{"compound": "the gas-phase dissociative ionization e⁻ + TeO2(OH)2 → TeO2(OH) + OH⁺ + 2 e⁻", "method": "CCSD(T)//ωB97X-D3(BJ)", "remark": "not checked against measurements", "thermodynamic threshold energy at 0 K [eV]": 15.93}
{"compound": "amorphous 2:3:1 indium-gallium-zinc oxide", "system": "Ga atom (bonded to 4 O; 3.71 Å from the defect) at interstitial H (charge +1; as a hydroxyl; nearest metals Ga at 2.6 Å, In at 2.6 Å, Ga at 2.7 Å, In at 2.8 Å and In at 3.0 Å)", "method": "LAK on r2SCAN geometries", "remark": "such values missed their lab check; a learned potential made the glass", "⁷¹Ga quadrupolar coupling constant C_Q [MHz]": 10.7}
{"compound": "clean Si₀.₅Ge₀.₅(100)-p(2×2) with buckled dimers", "system": "surface Si atom (bonded to 2 Si, and to O of the adsorbate; 0.6 Å below the adsorbate-free surface's top heavy atom) beside reacted MoO2Cl2 (split into ClMoO2 (on Ge and Si) and Cl (on Si)), surface concentration Γ = 0.82 nm⁻²", "method": "r2SCAN ΔSCF on r2SCAN+rVV10 geometries", "remark": "its lab check passed, but had no case like this; one random arrangement of the alloy; other products may be lower", "Si 2p3/2 core-level binding energy (CLBE, from the surface's pre-adsorption vacuum level, aligned to one measured peak) [eV]": 105.25, "Si 2p3/2 core-level shift with respect to the substrate line [eV]": 1.04, "ΔBE_initial(Si 2p3/2) vs. substrate peak [eV]": 0.77, "final-state contribution to the Si 2p3/2 core-level shift relative to the substrate peak [eV]": 0.27}
{"compound": "reaction [Ag(H₂O)₄]⁺ + C₃H₄N₂ ⇌ [Ag(C₃H₄N₂)(H₂O)₂]⁺ + 2 H₂O in water", "system": "ligand, in any protonation state: imidazole", "method": "r2SCAN-D4/SMD//B3LYP-D4 with 12 explicit outer waters", "remark": "the same calculation in ωB97M-V/SMD missed its lab check; the method's mean absolute error on like measurements is 1.9 log units", "log K for binding at 25 °C": 3.2}
{"compound": "amorphous SiO2 with 4.1 Si-CH3 per nm²", "system": "N atom (in a molecule with no bond to the surface; bonded to 2 C and Si; one of 2 alike) of intact adsorbed SiH2(NEt2)2, coverage 0.69 per nm²", "method": "r2SCAN on r2SCAN+rVV10 geometries", "remark": "one small patch, and a learned potential made the glass", "ground-state Bader charge of N [e]": -1.58, "Bader charge of N with the core hole (hole charge included) [e]": -1.34, "number of electrons gained by the adsorbate on core-hole formation from Bader analysis, which overestimates the charge transfer": 0.05, "initial-state ΔBE(N 1s) range across like atoms (max − min) [eV]": 0.08}
{"compound": "amorphous oxide of In and Zn in the atomic ratio 5:1", "system": "O atom (bonded to 3 In; 3.49 Å from the defect) at interstitial H (charge +1; as a hydroxyl; nearest metals In at 2.4 Å, Zn at 2.5 Å, In at 2.6 Å, Zn at 2.9 Å and In at 3.2 Å)", "method": "LAK on r2SCAN geometries", "remark": "such values missed their lab check; a learned potential made the glass", "electric quadrupole coupling constant C_Q of the O-17 nucleus [MHz]": 4.06}
{"compound": "polar orthorhombic (Pca21) ZrO2 with Y on 6.25% of the cation sites, Ge on 3.12% of the cation sites and compensating vacancies on 1.56% of the O sites", "system": "stress-free, one quasi-random Zr29Y2GeO63 cell, uniform polarization reversal with oxygen crossing the cation planes, through Pbcm", "method": "r2SCAN+rVV10", "remark": "not checked against measurements", "ΔEsw (switching barrier) [meV per formula unit]": 125.1, "E_reversed − E_initial (dopants fixed in place) [meV per formula unit]": 7.4, "½ΔP on switching, c-axis component [μC cm⁻²]": 70.1}
{"compound": "O vacancy close to the Ge(001)/GeO₂ interface", "system": "2-coordinated site (all Ge) in amorphous GeO₂, 0.1 Å away from interface 2", "method": "HSE06", "remark": "one site in one model; one charge is only metastable; this method missed its lab check; includes rebonding", "mass-weighted displacement ΔQ between charge states 0 and -2 [amu^½ Å]": 16.3}
{"compound": "an isolated pair of neutral In and I atoms", "system": "lowest electronic state found, spin-unrestricted", "method": "scalar-relativistic r2SCAN", "excess of α over β electrons at an interatomic distance of 1.4 Å": 0.00, "excess of α over β electrons at an interatomic distance of 1.5 Å": 0.00, "excess of α over β electrons at an interatomic distance of 1.6 Å": 0.00, "excess of α over β electrons at an interatomic distance of 1.8 Å": 0.00, "excess of α over β electrons at an interatomic distance of 2 Å": 0.00, "excess of α over β electrons at an interatomic distance of 2.2 Å": 0.00}
{"compound": "m-zirconium(IV) oxide", "system": "hydrogen interstitial, charge -1, atom: Zr with 1 H at 2.00 Å and 7 O at 2.07 to 2.36 Å, 2.0 Å from the defect", "method": "r2SCAN ΔSCF", "remark": "such values missed their lab check, which had only other elements", "Zr 3d BE shift vs. pristine crystal [eV]": -0.52, "initial-state term of ΔEB(Zr 3d) (defective minus perfect crystal) [eV]": -0.35, "ΔEB(Zr 3d) due to final-state effects (vs. the pristine host) [eV]": -0.17}
{"compound": "bare NiSi (010) substrate (Pnma axes, b < a, c)", "system": "Xe atom (bonded to Ni of the surface) of reacted XeF2 (split into Xe (on Ni) and 2 × F (on Si)), surface concentration Γ = 0.89 nm⁻²", "method": "PBEsol ΔSCF on r2SCAN+rVV10 geometries", "remark": "its lab check passed, but had no case like this; the thin slab distorts; the surface is metastable, as it has a lower form; other products may be lower", "EB(Xe 3d5/2) (EF = 0, calibrated to one experimental line) [eV]": 670.12}
{"compound": "orthorhombic Sc₃As₂", "space_group": "Pnma", "system": "geometry optimized at the r²SCAN level, axis convention b < a < c", "method": "HSE06 + Boltzmann transport with a constant relaxation time", "remark": "the same calculation in r2SCAN missed its lab check on Hall coefficients for a constant mean free path; the mean Hall coefficient's sign depends on the scattering that is assumed; so anisotropic that a polycrystal's value can lie far from the mean", "ordinary Hall coefficient for B ∥ a and ωcτ ≪ 1 at 295 K (RH < 0 for electrons) [×10⁻¹⁰ m³/C]": -1.26, "ordinary Hall coefficient R0 at 295 K in a weak field parallel to b (negative for electron-like carriers) [×10⁻¹⁰ m³/C]": 13.8, "low-field ordinary Hall coefficient RH at 295 K for B ∥ c [×10⁻¹⁰ m³/C]": 0.003, "direction-averaged initial slope dρ_H/dB of the ordinary Hall resistivity at 295 K (negative if electron-like) [×10⁻¹⁰ m³/C]": 4.19}